Computed values

Q: What does optPBE-vdW give for V5MoRu4 in P4/mmm?
A: The electronic DOS in a window of about ±0.2 eV centered on the Fermi energy is 1.316 states/eV per atom.

Q: What does DFT (PBEsol) give for orthorhombic SnCaS₃ in Cmcm (lattice parameters set to SrSnS₃ values)?
A: The computed minimum direct band gap is 0.322 eV.
Experimentally, SnCaS3 (orthorhombic, Pnma) has a band gap of 1.72 eV (film).

Task: estimate the DFT (PBEsol) result for GeHf5N8 in F-43m.
Answer: mass per unit volume 10.25 g/cm³, mean nearest-neighbour (NN) spacing 2.038 angstrom, cell parameter a 8.872 angstrom and mean radius of the first coordination shell around the hafnium site 2.158 angstrom

Q: What does PET-OMat-S (machine-learned potential) give for tetragonal Fe₅Ta₄Ti in P4/mmm (ε_biax = -2.4% in the (001) plane)?
A: The volume per atom is 13.8 Å3/atom.

Task: estimate the r2SCAN meta-GGA result for tetragonal Fe₂TeS₆ in P4₂/mnm (P = 15 GPa).
Answer: volume change -17.46 %

Q: What does MACE-MPA-0 (machine-learned potential) give for rhombohedral Fe₃Cr in R3̄m?
A: The bulk modulus is 163 GPa.

Task: estimate the r2SCAN meta-GGA result for RhC6N6H3 in P-31m (-1.2% biaxial strain in the (0001) plane) (remark: doubtful).
Answer: direction-averaged hole mass m_h (harmonic mean) 2.816 mₑ

Task: estimate the PET-OMat-S (machine-learned potential) result for orthorhombic Pb₃Zn₂S₃Se₂ in Imm2.
Answer: ΔH_f -0.44 eV per atom

Q: What does rVV10 give for rhombohedral ZnAs₂Te in R3m?
A: The computed minimum direct band gap is 0.626 eV.

Task: estimate the DFT-LDA result for tetragonal FeW₂B₂ in P4/mbm.
Answer: net magnetic moment μ 0.29 μB per atom

Task: estimate the EAM (force field) result for rhombohedral Al₃Ag₃Cu in R3m.
Answer: frequency of the lowest Γ-point optical mode (negative values denote imaginary frequencies) 33.85 cm^-1

Task: estimate the r2SCAN meta-GGA result for monoclinic NbTaBa₄Li₆N₈ in C2.
Answer: median optical transition energy 6.154 eV

Task: estimate the PET-OMat-S (machine-learned potential) result for tetragonal Ru₃V₅ in P4/mmm.
Answer: volume per atom 13.5 Å3/atom

Q: What does HSE06 hybrid DFT give for rhombohedral ordered LaAs₀.₈P₀.₂ in R3̄m (remark: doubtful: it includes the strain energy of another functional's geometry)?
A: The ΔH_f is -1.83 eV per atom.

Task: estimate the HSE06 hybrid DFT result for tetragonal GaV₂S₄ in I4₁/amd (uniaxial strain ε = -2% along [110]).
Answer: net magnetic moment μ 0.00 μB per atom

Task: estimate the DFT (PBEsol) result for monoclinic Au₆CsFrSe₄ in C2/m (ε_biax = +1.6% in the (010) plane).
Answer: volume per atom 30.6 Å3/atom

Task: estimate the MGGAC result for orthorhombic C₆H₁₀N₂O₄ in Ibam (P = 4.5 GPa).
Answer: computed band gap E_g 1.74 eV

Task: estimate the MS-B86bl result for CeLi2Au3 in P4/mmm.
Answer: ΔH_f -0.56 eV per atom

Q: What does GW (G₀W₀@PBEsol) give for monoclinic ordered Ta₁.₅Nb₀.₅O₅ in Cm (P = 8 GPa) (remark: doubtful: the cell's symmetry or starting geometry may have kept it from a lower structure)?
A: The computed band gap E_g is 3.97 eV.

Task: estimate the SevenNet-0 (machine-learned potential) result for monoclinic CsH₃Cd₂S₂O₁₀ in C2/m (remark: doubtful: it relaxed to a cell whose proportions differ from the given one's by over 8%).
Answer: frequency of the lowest Γ-point optical mode (negative values denote imaginary frequencies) -31.84 cm^-1

Task: estimate the DFT (PBEsol) result for L12 Cu₃Pt (remark: without LO-TO splitting).
Answer: highest phonon wavenumber at q = 0 (without LO–TO splitting) 241 cm^-1

Task: estimate the HISS+SOC result for CoPtIr2Ge2Si6 in Pm (-3% biaxial strain in the (001) plane).
Answer: electronic DOS in a window of about ±0.4 eV centered on the Fermi energy 0.213 states/eV per atom

Q: What does DFT (PBEsol) give for rhombohedral ZrKTe₂ in R3m (remark: without LO-TO splitting)?
A: The highest phonon wavenumber at q = 0 (without LO–TO splitting) is 226 cm^-1.

Task: estimate the DFT (PBEsol) result for monoclinic InAl₇As₇Bi in Cm.
Answer: ΔH_f -0.32 eV per atom

Q: What does DFT-LDA give for monoclinic Ge₆SSe₂Te₃ in C2/m?
A: The computed minimum direct band gap is 0.216 eV.

Task: estimate the r2SCAN meta-GGA result for trigonal Sn₂CaSe₃ in P3̄m1.
Answer: E_onset (α = 10 μm⁻¹) 1.867 eV, reflectivity at 589 nm 42.41 %, optical extinction coefficient at a wavelength of 589 nm 0.852, index of refraction at 193 nm 1.001 and optical extinction coefficient at a wavelength of 193 nm 1.764

Task: estimate the revTPSS result for LaLuO3 in Pm-3m.
Answer: volume per atom 14.4 Å3/atom

Task: estimate the PBEsol+D3(BJ) result for orthorhombic Zn₂BeSSe₂ in Imm2.
Answer: computed minimum direct band gap 2.023 eV

Q: What does HSE06 hybrid DFT give for tetragonal Cu₅MnP in P4/mmm?
A: The electronic DOS in a window of about ±0.2 eV centered on the Fermi energy is 0.246 states/eV per atom, the spin polarization near the Fermi level is -0.83 % and the maximum site-projected spin moment is 4.331 Bohr magnetons.

Q: What does PET-MAD-S 1.6 (machine-learned potential) give for orthorhombic Ti₃TaSiC₂ in Cmcm (remark: without LO-TO splitting)?
A: The highest phonon wavenumber at q = 0 (without LO–TO splitting) is 683 cm^-1.

Task: estimate the PET-MAD-S 1.6 (machine-learned potential) result for triclinic WV₂SiGe₅ in P1.
Answer: volume per atom 14.2 Å3/atom

Q: What does HSE06 hybrid DFT give for cubic Hg₃PbS₄ in P4̄3m?
A: The computed minimum direct band gap is 2.010 eV, the direction-averaged hole mass m_h (harmonic mean) is 1.311 mₑ, the shear modulus (VRH average) is 7.50 GPa, the Young's modulus E in the Hill approximation is 21.47 GPa, the single-crystal elastic constant C11 is 62.16 GPa and the single-crystal elastic constant C12 is 47.06 GPa.